r2SCAN+rVV10 gives the reaction Ge-Ge + NH3 → Ge-NH2 + H-Ge of one molecule with one Ge-Ge bond in non-crystalline GeSe (at one 2.64 Å bond picked as typical, with the attacked Ge bonded to 2 Se and 1 Ge, and the leaving Ge to 2 Se and 2 Ge at angles of 109°, 111° and 131° to the bond, before the molecule comes) (remark: a learned potential made the glass) an attacked-Ge Bader charge of 0.62 e and a net atomic charge of the leaving Ge from Bader analysis of 0.46 e.